Calculated properties

[binary-encounter-Bethe (BEB) theory on G0W0 levels//ωB97X-D3(BJ)] gaseous SiBr(OMe)3, name: bromotrimethoxysilane (remark: not checked against measurements): electron-impact ionization rate coefficient (Maxwellian electrons, kT = 2 eV) = 3.4e-16 m³/s, electron-impact ionization rate coefficient (Maxwellian electrons, kT = 3 eV) = 3.3e-15 m³/s, electron-impact ionization rate coefficient (Maxwellian electrons, kT = 5 eV) = 2.4e-14 m³/s, electron-impact ionization rate coefficient (Maxwellian electrons, kT = 10 eV) = 1.3e-13 m³/s
[r2SCAN+rVV10] Si2H6 adsorbed at a hydroxylated wurtzite ZnO(0001) surface bearing 5.6 OH in bridging sites per nm², molecular adsorption, coverage 0.92 nm⁻² (remark: not checked against measurements; the slab has an unscreened polarization field; at best metastable, as a reacted form is lower in r2SCAN+rVV10; a bond of the surface opens): adsorption energy (negative if bound) = -0.94 eV
[HSE06 on r2SCAN geometries] Ge (Fd-3m) with Zn on 1.56% of the Ge sites (6.8×10²⁰ cm⁻³), periodic array of neutral dopants, at the undoped r2SCAN lattice, no spin-orbit coupling, conduction band edge taken at L (remark: not checked against measurements): number of free holes per dopant = 2
[HSE06-D3(BJ)//r2SCAN+rVV10] dimerized Si0.5Ge0.5(100)-(2×1) with all dimer atoms singly capped by hydrogen, etch step H(g) → H (on the site's neighbour Ge), with the surface's Ge-Ge parted (the first reaction of H• near the Ge-Ge back bond of (*Ge)(*Si)GeH2; once the site has reacted with 1 H2), near the site: one Ge that starts bonded to Si at 2.39, Ge at 2.43, Ge at 2.44 and Ge at 2.45 Å, 1.22 nm² cell (remark: not checked against measurements; one random arrangement of the alloy): reaction energy (from the separated reactants to the product) = -0.77 eV
[r2SCAN with HSE06 band edges] InAl3As4 (P-43m), Cr on In's site, an ordered alloy, in the growth that favours it most, with chemical potentials relative to the elements of -0.02 eV for Cr and -0.01 eV for In (remark: not checked against measurements): formation energy with Fermi level at valence band top (charge +1) = 0.92 eV, formation energy with Fermi level at valence band top (charge 0) = 1.40 eV, formation energy with Fermi level at valence band top (charge -1) = 2.61 eV, formation energy with Fermi level at valence band top (charge -2) = 4.51 eV, formation energy with Fermi level in mid gap = 1.40 eV
[HSE06-D3(BJ)//r2SCAN+rVV10] 6-coordinate surface site on α-AlF3(01-12), ligand transfer F* + CCl4 → Cl* + CFCl3, which hands Cl to a top Al atom (originally bonded to 6 F), in-plane supercell area: 1.92 nm2 (remark: r2SCAN+rVV10 missed its lab check on barriers; a higher saddle may lie on the way; the barrier may be largely the molecule's release from another site; the saddle may be that of another motion): reverse barrier (from the adsorbed products) = 0.78 eV
[rev-vdW-DF2] transition state of fluorine in-diffusion at the (100) surface of molybdenum, most weakly held atom of an adsorbed F layer, 10.1 atoms per nm² (8 per cell), remainder left on the surface, between the shallow (≤ 2.15 Å) and deeper (2.15–4.3 Å) minima, both lowest-energy sites: vibrational frequency of F in the fixed host (lower of two modes across the path) = 456 cm⁻¹, vibrational frequency of F in the fixed host (higher of two modes across the path) = 574 cm⁻¹
[HSE06 on r2SCAN geometries] yttrium interstitial in hydrogenated SiCN glass, 21 at.% hydrogen, net charge +1, mean of the cells (remark: not checked against measurements; the glass is a bond-switching model; the guest binds to a flaw of the glass in some cells; the glass settles at the lowest site, which raises the barrier; a lower path may be missing): barrier to migrate 10 Å from its lowest site = 3.73 eV